Calculated properties

Sn2SSe (Pmc2_1)
functional: rev-vdW-DF2
atomic volume: 26 Å3/atom